Simulation summary

compound  symmetry  case  method  remark  substitution energy [eV]
monoclinic YAgS2  P2/m  Cu incorporated on the Ag sublattice, substituted fraction x = 1/8  DFT-HSE06  doubtful: it includes the strain energy of another functional's geometry  -0.04
rhombohedral Sc4Pd2NiZn  R-3m  Ag incorporated on the Zn sublattice, substituted fraction x = 1/4  r2SCAN+SOC  -  0.25
tetragonal BaMgAl3  I-4m2  In incorporated on the Mg sublattice, substituted fraction x = 1/9  DFT-HSE06  doubtful: it includes the strain energy of another functional's geometry  -0.51
hexagonal SrAuP  P-6m2  Ca incorporated on the Sr sublattice (site 1 of 2), substituted fraction x = 1/12  PET-OMat-S (machine-learned potential)  -  0.16
hexagonal CaCo6As4  P-6m2  Ir incorporated on the Co sublattice (11-fold site), substituted fraction x = 1/18  r2SCAN+rVV10  doubtful: the cells may be in different spin or electronic states, so their differences needn't come from the stated change  -0.18
hexagonal Ba4PdCuZn2  P-6m2  Mg incorporated on the Zn sublattice (next to 3 Pd), substituted fraction x = 1/8  r2SCAN+rVV10  -  0.48
trigonal Ta2TiSiC4  P3m1  Sc incorporated on the Ta sublattice (site 1 of 2), substituted fraction x = 1/8  MS1  doubtful: it includes the strain energy of another functional's geometry  -1.00
monoclinic Pb2CoTeO6  C2/m  Ni incorporated on the Co sublattice, substituted fraction x = 1/4  DFT-HSE06  doubtful: it includes the strain energy of another functional's geometry  0.29
trigonal SnSi5  P3m1  Al incorporated on the Si sublattice (site 1 of 10), substituted fraction x = 1/30  DFT (LDA)  doubtful: it includes the strain energy of another functional's geometry  0.20
cubic La5Ru3Ga2  I213  Al incorporated on the Ga sublattice, substituted fraction x = 1/8  PET-OMat-S (machine-learned potential)  -  0.17
monoclinic Ba3Mg2Al7  C2/m  Li incorporated on the Mg sublattice, substituted fraction x = 1/6  DFT-PBEsol  doubtful  -0.07
triclinic Ba3Cu4Sb4  P-1  Ni incorporated on the Cu sublattice (3-fold site), substituted fraction x = 1/12  DFT-r2SCAN  -  0.05
Pt7NiSi8  Pm  Fe substituting for Pt (site 7 of 7), 1 in 14  DFT-PBEsol  -  0.16
orthorhombic MgYCu  Pbcm  Al incorporated on the Mg sublattice, substituted fraction x = 1/8  DFT-PBEsol  -  -0.71
In7P3As3Sb  Imm2  Se substituting for P (site 2 of 3), 1 in 6  r2SCAN+SOC  doubtful: it includes the strain energy of another functional's geometry  0.17
monoclinic Ge2Sb2SeTe4  Cm  Pb incorporated on the Sb sublattice (next to 2 Se and 4 Te), substituted fraction x = 1/8  DFT-r2SCAN  doubtful  -0.65